Relaxed structures from a DFT study of TiI4 adsorbed on Si(111), with one H on each top Si atom

They can include metastable forms and reference structures, such as a clean host or a free molecule. Learned potentials proposed many of the starting structures, and made any amorphous part.

A slab (H18I4Si54Ti), relaxed in r2SCAN+rVV10 with the first 27 atoms held:
77
Lattice="11.531 0 0 -5.7655 9.9862 0 0 0 31" pbc="T T F"
H 1.922 1.11 5
H 5.766 1.11 5
H 9.609 1.11 5
H 0 4.438 5
H 3.844 4.438 5
H 7.687 4.438 5
H -1.922 7.767 5
H 1.922 7.767 5
H 5.766 7.767 5
Si 1.922 1.11 6.496
Si 5.766 1.11 6.496
Si 9.609 1.11 6.496
Si 0 4.438 6.496
Si 3.844 4.438 6.496
Si 7.687 4.438 6.496
Si -1.922 7.767 6.496
Si 1.922 7.767 6.496
Si 5.766 7.767 6.496
Si 0 0 7.28
Si 3.844 0 7.28
Si 7.687 0 7.28
Si -1.922 3.329 7.28
Si 1.922 3.329 7.28
Si 5.766 3.329 7.28
Si -3.844 6.657 7.28
Si 0 6.657 7.28
Si 3.844 6.657 7.28
Si 3.844 0 9.627
Si -1.921 3.329 9.628
Si 1.923 3.33 9.629
Si 5.765 3.33 9.629
Si 0.002 6.657 9.629
Si 3.844 6.657 9.633
Si 7.686 6.657 9.629
Si 1.923 9.984 9.629
Si 5.765 9.984 9.629
Si 0.002 2.218 10.41
Si 3.845 2.218 10.414
Si 7.687 2.218 10.41
Si -1.921 5.549 10.41
Si 1.923 5.548 10.423
Si 5.766 5.547 10.424
Si -3.842 8.877 10.414
Si 0 8.877 10.414
Si 3.845 8.876 10.423
Si 0.003 2.218 12.758
Si 3.845 2.217 12.764
Si 7.687 2.217 12.758
Si -1.92 5.55 12.758
Si 1.923 5.547 12.779
Si 5.767 5.547 12.779
Si -3.841 8.877 12.764
Si 0 8.877 12.764
Si 3.845 8.876 12.778
Si 1.923 1.109 13.528
Si 5.768 1.109 13.529
Si 9.611 1.116 13.522
Si -0.004 4.434 13.522
Si 3.845 4.431 13.533
Si 7.696 4.434 13.522
Si -1.92 7.766 13.529
Si 1.918 7.769 13.533
Si 5.773 7.769 13.532
H 1.919 1.111 15.025
H 5.772 1.111 15.025
H 9.611 1.146 15.017
H -0.03 4.419 15.018
H 3.845 4.41 15.027
H 7.722 4.418 15.017
H -1.92 7.761 15.025
H 1.9 7.78 15.027
H 5.792 7.78 15.027
I 1.781 5.472 17.531
I 5.916 5.461 17.525
I 3.858 9.047 17.528
Ti 3.853 6.66 18.404
I 3.857 6.66 20.945
